Calculations on Sn₂GeSiO₈ (space group Pmmm) (under uniaxial strain of +0.8% in the [100] direction) with vdW-DF-C09 yield a hole mass (harmonic mean over directions) of 1.625 m_e.

With LDA, we obtain for HfZr (space group P-6m2) (+3% biaxial strain in the (0001) plane) a lowest optical phonon at the zone centre (negative if imaginary) of 81.96 cm⁻¹.

Calculations on Cd3S2Te (space group P3m1) with SevenNet-0 (machine-learned potential) yield a formation energy of -0.6 eV/atom.

Calculations on ordered Sn₀.₂Si₀.₈ (space group R3m) (-0.75% isotropic strain within the (0001) plane) with PBEsol yield a lattice constant a of 3.963 Å, a lattice constant c of 49.34 Å, a density of 3.431 g/cm³, a mean distance to the nearest neighbour of 2.388 Å, a shortest distance from Sn to its first shell of neighbours of 2.508 Å and a longest distance from Sn to its first shell of neighbours of 2.589 Å.

With PET-OMat-S (machine-learned potential), we obtain for RuCuTi2 (space group P4/mmm) a formation energy of -0.4 eV/atom.

With PBE, we obtain for Pd₆Ge₂Si (space group P6̄) (strained +2.25% in shear between [0001] and [112̄0]) a density of states within about 0.2 eV of the Fermi level of 0.225 states/eV per atom, an energy relative to the unstrained cell of 1.799 meV/atom and a shear stress of 1.724 GPa.

Calculations on ZrZnCu₂Se₄ (space group I4̄2m) with r2SCAN yield a density of 5.385 g/cm³, a mean distance to the nearest neighbour of 2.447 Å, a lattice constant a of 5.742 Å, a lattice constant c of 11.21 Å and a mean distance from the Zr site to its 4 nearest neighbours of 2.560 Å.

With r2SCAN, we obtain for RhMnAs (space group P6̄2m) a net magnetic moment of 1.3 μB/atom.

With PBEsol, we obtain for CeTh₂O₆ (space group Immm) (under uniaxial strain of +1.6% in the [001] direction) a computed smallest direct gap of 1.919 eV.

Calculations on MoHfSi (space group P3m1) with PBEsol yield a resistivity times mean free path, ρλ (in the basal plane) of 11.01 10⁻¹⁶ Ω m² and a resistivity times mean free path, ρλ (along c) of 25.86 10⁻¹⁶ Ω m².

Calculations on ordered Sn₀.₅Ge₀.₅Te (space group Pmc2₁) with rev-vdW-DF2 (remark: doubtful: the gap is so narrow that the bands may be crossed or inverted) yield a computed band gap of 0.0 eV.

Calculations on ordered Si₀.₃₇₅Ge₀.₆₂₅ (space group P4̄3m) (biaxially strained by +1% in the (001) plane, cell otherwise fixed) with LDA yield an energy relative to the unstrained cell of 2.523 meV/atom and a mean in-plane stress, positive in tension of 1.882 GPa.

With r2SCAN, we obtain for VTi₃O₆ (space group R3) (remark: doubtful: it includes the strain energy of another functional's geometry) a formation energy of -3.0 eV/atom.

Calculations on ordered Hf₀.₅Zr₀.₅Cl₄ (space group P2) (biaxially strained by +3% in the (001) plane, cell otherwise fixed) with PBE+D3(BJ) yield a mean distance to the nearest neighbour of 2.392 Å, a shortest distance from Cl to its first shell of neighbours of 2.312 Å and a longest distance from Cl to its first shell of neighbours of 2.684 Å.

With SevenNet-l3i5 (machine-learned potential), we obtain for ZnCdMg₂O₄ (space group R3m) a shear modulus (Hill average) of 65.98 GPa, a Young's modulus (Hill average) of 172.7 GPa, an elastic constant C11 of 241.0 GPa, an elastic constant C12 of 104.5 GPa, an elastic constant C13 of 95.73 GPa and an elastic constant C33 of 279.7 GPa.

Calculations on ZrTiSe4 (space group P2/m) (-1.5% biaxial strain in the (100) plane) with PBE+D3(BJ) yield a longest distance from Zr to its first shell of neighbours of 2.653 Å and a strain normal to the (100) plane of 0.752 %.

Calculations on BeSiN2 (space group P3m1) with PBE yield an energy relative to the P-6m2 structure of -920.0 meV/atom.

Calculations on NbHfN₂ (space group P4/mmm) with PBE yield a formation energy of -1.4 eV/atom.

With r2SCAN, we obtain for Nb₂BiLiO₆ (space group P4/mmm) a formation energy of -2.2 eV/atom.

Calculations on Ru2MnSn (space group Fm-3m) with PBEsol (remark: not the ground state) yield a volume of 15 Å³/atom.

Calculations on Co3Cu3Sn2 (space group R3m) with PBE yield a net magnetic moment of 0.4 μB/atom.

Calculations on Ga8Te3Se3S2 (space group Pm) with PET-OMAD-S+D3(BJ) (machine-learned potential) yield a volume of 24 Å³/atom.

With PET-OMat-S (machine-learned potential), we obtain for Cu4VO4 (space group I-4) a shear modulus (Hill average) of 23.56 GPa, a Young's modulus (Hill average) of 65.80 GPa, an elastic constant C11 of 153.9 GPa, an elastic constant C12 of 80.65 GPa, an elastic constant C13 of 101.9 GPa and an elastic constant C33 of 102.5 GPa.

With SevenNet-l3i5 (machine-learned potential), we obtain for MgGeP2 (space group Pna21) a formation energy of -0.3 eV/atom.

Calculations on TiLaO₂Se (space group P4/mmm) with SevenNet-0 (machine-learned potential) yield a volume of 17 Å³/atom.

Calculations on AlGa₂In₂As₅ (space group Cm) (under uniaxial strain of +1% in the [001] direction) with HSE06@PBE yield a computed smallest direct gap of 0.837 eV.

With PBEsol, we obtain for a sheet of SnMoSe3S a density of states within about 0.2 eV of the Fermi level of 0.310 states/eV per atom.

With MACE-MPA-0 (machine-learned potential), we obtain for Pb₂ScPS₆ (space group Fm3̄m) a volume of 22 Å³/atom.

With PBE, we obtain for SnIn (space group Cmme) a formation energy of 0.0 eV/atom.

With PBE0@PBE, we obtain for HfSn₃F₁₀ (space group Pmmm) (at 3 GPa) a computed band gap of 4.0 eV.

With SevenNet-l3i5 (machine-learned potential), we obtain for Ta₂Mn₂O₇ (space group Fd3̄m) (biaxially strained by +1.6% in the (001) plane, cell otherwise fixed) (remark: not the ground state) an energy relative to the unstrained cell of 7.362 meV/atom and a mean in-plane stress, positive in tension of 5.621 GPa.

With PET-OMAD-S (machine-learned potential), we obtain for W (space group Im-3m) a bulk modulus of 295 GPa. Measurements on it find a bulk modulus of 324 GPa.